{"formula": "ordered Ge0.5Sn0.5STe", "sg": "#164", "xc": "r2SCAN+rVV10", "V/N [Å³ per atom]": 25}
{"formula": "zinc chloride", "case": "2D sheet", "xc": "DFT (PBEsol)", "theoretical Eg (direct) [eV]": 4.642}